Simulation summary

[DFT (r2SCAN)] GaSrP (Pnma), (001) facet: work function = 3.57 eV
[DFT (r2SCAN)] GaHf3O (Cmcm), (010) facet: work function = 3.64 eV
[DFT (r2SCAN)] TiS (P-6m2), (11-22) facet: work function = 3.07 eV
[DFT (r2SCAN)] IrMnSi (Pnma), (201) facet: work function = 4.48 eV
[DFT (r2SCAN)] W2TiGe6 (C222), (010) facet: work function = 4.28 eV
[DFT (r2SCAN)] Sc6GeSe5 (C2/m), (131) facet: work function = 3.09 eV
[DFT (r2SCAN)] Nb5ZrC6 (C2/m), (10-1) facet: work function = 3.49 eV
[DFT (r2SCAN)] Pt2Nb (Immm), (015) facet: work function = 4.89 eV